At the RPBE//rev-vdW-DF2 level, OH on the (211) surface of rhodium precovered with 2.8 CH₂CHCH₂ species per nm² (simulation cell of 1.07 nm² in the surface plane) (remark: the same calculation in rev-vdW-DF2 missed its lab check on clean surfaces) shows a ΔE_form (ref. H₂O(g) and H₂(g)) of 0.34 eV and a shift in adsorption energy vs. the clean surface (positive if weaker) of 0.54 eV.
At the PBEsol on r2SCAN geometries level, one impact of a neutral 75 eV Ar atom on adsorbate-free buckled-dimer Si(100)-p(2×2) surface (normal incidence, impact parameter 1.79 Å to a topmost Si and 0.84 Å to a second Si 1.4 Å below the top, T = 0 K) (remark: not checked against measurements; the slab is thin for this impact; not converged with the k-mesh; one trajectory, not a mean) shows a lasting change in total energy on going from the undisturbed target and free incident particle to the relaxed target plus any departed particles at rest of 9.69 eV.